## the transition state of the gas-phase abstraction BCl3 + CH3 → BCl2 + CH3Cl, doublet path
ωB97X-D3(BJ) results
magnitude of the imaginary frequency: 234 cm-1
total Hirshfeld charge on the first reactant's atoms: -0.15 e
net spin population on the first reactant's atoms: 0.81

## the transition state of the gas-phase addition WO2Cl2 + NH3 → W(NH2O)(OH)Cl2, singlet path, step 2 of 2
ωB97X-D3(BJ) results
magnitude of the imaginary frequency: 965 cm-1
total Hirshfeld charge on the first reactant's atoms: -0.44 e

## gas-phase transition state leading from RhCl(PF3) and SiH4 to the oxidative-addition product RhH(SiH3)Cl(PF3), triplet channel, reaction step 2 of 2
ωB97X-D3(BJ) results
magnitude of the imaginary frequency: 362 cm-1
total Hirshfeld charge on the first reactant's atoms: 0.07 e
net spin population on the first reactant's atoms: 1.64

## transition state of the gas-phase protolysis MoO2Cl2 + (CH3)3CNH2 → MoO2((CH3)3CNH)Cl + HCl, on the S = 0 spin surface
ωB97X-D3(BJ) results
magnitude of the imaginary frequency: 589 cm-1
total Hirshfeld charge on the first reactant's atoms: -0.16 e

## transition state of the gas-phase abstraction Ir(MeCp)(chd) + NH2 → Ir(cyclo[CH2CHCHCHCHCH])(MeCp) + NH3, doublet path; chd: 1,3-cyclohexadiene
ωB97X-D3(BJ) results
magnitude of the imaginary frequency: 1594 cm-1
total Hirshfeld charge on the first reactant's atoms: 0.09 e
net spin population on the first reactant's atoms: 0.44

## transition state of the gas-phase oxidative addition Ir(Me-amd)(CO) + NH3 → IrH(Me-amd)(NH2)(CO), singlet path; Me-amd: N,N'-dimethylacetamidinate
ωB97X-D3(BJ) results
magnitude of the imaginary frequency: 1030 cm-1
total Hirshfeld charge on the first reactant's atoms: 0.03 e

## gas-phase protonolysis TS for SiH2Cl2 + CH3CH(CH3)OH → SiHCl2OCH(CH3)2 + H2, on the S = 0 spin surface
ωB97X-D3(BJ) results
magnitude of the imaginary frequency: 1346 cm-1
Si-H distance (additional bond between the two reactants): 1.89 Å
Si-H Mayer bond order (additional bond between the two reactants): 0.18
total Hirshfeld charge on the first reactant's atoms: -0.18 e

## transition state of the gas-phase ligand exchange TiCpCl3 + Si2H6 → TiHCpCl2 + SiH3SiH2Cl, on the S = 0 spin surface
ωB97X-D3(BJ) results
magnitude of the imaginary frequency: 228 cm-1
Ti-Si distance (additional bond between the two reactants): 3.10 Å
Ti-Si Mayer bond order (additional bond between the two reactants): 0.22
total Hirshfeld charge on the first reactant's atoms: 0.05 e

## transition state of the gas-phase reaction Hf(N(CH3)2)4 + cyclo[NHSiH2NHSiH2] → Hf(cyclo[NSiH2NHSiH2])(N(CH3)2)3 + HN(CH3)2, singlet path; second reactant: a molecular model of a silazane ring of two Si; surface modeled: silicon nitride
ωB97X-D3(BJ) results
magnitude of the imaginary frequency: 1094 cm-1
Hf-H distance (additional bond between the two reactants): 2.21 Å
Hf-H Mayer bond order (additional bond between the two reactants): 0.13
total Hirshfeld charge on the first reactant's atoms: 0.11 e

## transition state of the gas-phase silylation Rh(acac)(cod) + Si2H6 → Rh(SiH3)(cod) + SiH3OC(CH3)(CHC(CH3)(O)), singlet path, step 2 of 2; acac: acetylacetonate, cod: 1,5-cyclooctadiene
ωB97X-D3(BJ) results
magnitude of the imaginary frequency: 142 cm-1
Rh-Si distance (additional bond between the two reactants): 2.60 Å
Rh-Si Mayer bond order (additional bond between the two reactants): 0.44
total Hirshfeld charge on the first reactant's atoms: 0.17 e

## TS of the ligand exchange SiHCl3(g) + AlCl3(g) → SiCl4(g) + AlHCl2(g), on the S = 0 spin surface
ωB97X-D3(BJ) results
magnitude of the imaginary frequency: 96 cm-1
Si-Al distance (additional bond between the two reactants): 2.86 Å
Si-Al Mayer bond order (additional bond between the two reactants): 0.18
total Hirshfeld charge on the first reactant's atoms: -0.02 e

## transition state of the gas-phase ligand exchange Ni(acac)2 + AlH3 → NiH(acac) + AlH2(acac), triplet path, step 2 of 2; acac: acetylacetonate
ωB97X-D3(BJ) results
magnitude of the imaginary frequency: 77 cm-1
Ni-Al distance (additional bond between the two reactants): 2.41 Å
Ni-Al Mayer bond order (additional bond between the two reactants): 0.44
Ni-H distance (additional bond between the two reactants): 1.76 Å
Ni-H Mayer bond order (additional bond between the two reactants): 0.40
total Hirshfeld charge on the first reactant's atoms: 0.00 e

## the transition state of the gas-phase ligand exchange NbBr5 + Si2H6 → NbHBr4 + SiH3SiH2Br, singlet path
ωB97X-D3(BJ) results
magnitude of the imaginary frequency: 139 cm-1
Nb-Si distance (additional bond between the two reactants): 3.26 Å
Nb-Si Mayer bond order (additional bond between the two reactants): 0.22
total Hirshfeld charge on the first reactant's atoms: 0.05 e

## TS of the ligand exchange NbF5(g) + SiH(CH3)3(g) → NbHF4(g) + SiF(CH3)3(g), on the S = 0 spin surface
ωB97X-D3(BJ) results
magnitude of the imaginary frequency: 200 cm-1
Nb-Si distance (additional bond between the two reactants): 3.09 Å
Nb-Si Mayer bond order (additional bond between the two reactants): 0.17
total Hirshfeld charge on the first reactant's atoms: -0.10 e

## transition state of the gas-phase ligand exchange Ni(CH2CHCH2)Cp + AlCl3 → NiCpCl + Al(CH2CHCH2)Cl2, singlet pathway, elementary step 1 of 2
ωB97X-D3(BJ) results
remark: spin-contaminated
magnitude of the imaginary frequency: 126 cm-1
Ni-Al distance (additional bond between the two reactants): 2.79 Å
Ni-Al Mayer bond order (additional bond between the two reactants): 0.13
total Hirshfeld charge on the first reactant's atoms: 0.34 e
magnitude of the net spin population on the first reactant's atoms: 0.01

## TS of the ligand exchange RhCl(CO)2(g) + SiH(CH3)3(g) → RhH(CO)2(g) + SiCl(CH3)3(g), singlet pathway, elementary step 1 of 2
ωB97X-D3(BJ) results
magnitude of the imaginary frequency: 42 cm-1
Rh-Si distance (additional bond between the two reactants): 2.36 Å
Rh-Si Mayer bond order (additional bond between the two reactants): 0.76
total Hirshfeld charge on the first reactant's atoms: -0.02 e

## transition state of the gas-phase ligand exchange Ni(CH2CHCH2)Cp + Si2H6 → NiHCp + CH2CHCH2SiH2SiH3, on the S = 1 surface
ωB97X-D3(BJ) results
magnitude of the imaginary frequency: 77 cm-1
Ni-Si distance (additional bond between the two reactants): 2.48 Å
Ni-Si Mayer bond order (additional bond between the two reactants): 0.36
total Hirshfeld charge on the first reactant's atoms: 0.20 e
net spin population on the first reactant's atoms: 1.86

## TS of the ligand exchange PtCl2(CO)2(g) + SiH2I2(g) → PtClI(CO)2(g) + SiH2ClI(g), on the S = 0 spin surface
ωB97X-D3(BJ) results
magnitude of the imaginary frequency: 82 cm-1
total Hirshfeld charge on the first reactant's atoms: 0.00 e

## gas-phase transition state leading from MoCl4 and H2O to the oxidative-addition product MoH(OH)Cl4, on the S = 1 surface
ωB97X-D3(BJ) results
magnitude of the imaginary frequency: 206 cm-1
Cl-O distance (additional bond between the two reactants): 2.48 Å
Cl-O Mayer bond order (additional bond between the two reactants): 0.19
total Hirshfeld charge on the first reactant's atoms: -0.06 e
net spin population on the first reactant's atoms: 1.22

## the transition state of the gas-phase reaction SiCl3(CH2CH2CH3) + Si(O)(OSiH3)3 → SiCl3(CH2CHCH3) + Si(OH)(OSiH3)3, doublet path; second reactant: a molecular model of a non-bridging oxygen, which is an Si-O radical; surface modeled: silica
ωB97X-D3(BJ) results
magnitude of the imaginary frequency: 176 cm-1
total Hirshfeld charge on the first reactant's atoms: 0.16 e
net spin population on the first reactant's atoms: 0.23

## TS for the gas-phase reaction of SiCl(CH3)3 with SiH3OH to give Si(CH3)3(OSiH3) and HCl, singlet path; second reactant: a molecular model of a lone silanol, in its smallest model; surface modeled: silica
ωB97X-D3(BJ) results
magnitude of the imaginary frequency: 158 cm-1
total Hirshfeld charge on the first reactant's atoms: -0.16 e

## TS of the ligand exchange InCl3(g) + SiH2Cl2(g) → InHCl2(g) + SiHCl3(g), on the S = 0 spin surface
ωB97X-D3(BJ) results
magnitude of the imaginary frequency: 107 cm-1
In-Si distance (additional bond between the two reactants): 3.07 Å
In-Si Mayer bond order (additional bond between the two reactants): 0.15
total Hirshfeld charge on the first reactant's atoms: 0.05 e

## transition state of the gas-phase reaction Si(CH3)3(N(CH3)2) + Si(OOH)(OSiH3)3 → Si(CH3)3(OOSi(OSiH3)3) + HN(CH3)2, singlet path; second reactant: a molecular model of a hydroperoxide; surface modeled: silica
ωB97X-D3(BJ) results
magnitude of the imaginary frequency: 124 cm-1
total Hirshfeld charge on the first reactant's atoms: 0.41 e

## the transition state of the gas-phase reaction MoOF4 + Si(OH)2(OSiH3)2 → Mo(OSi(OH)(OSiH3)2)(OH)F4, singlet path; second reactant: a molecular model of a geminal silanol; surface modeled: silica
ωB97X-D3(BJ) results
magnitude of the imaginary frequency: 1380 cm-1
total Hirshfeld charge on the first reactant's atoms: 0.02 e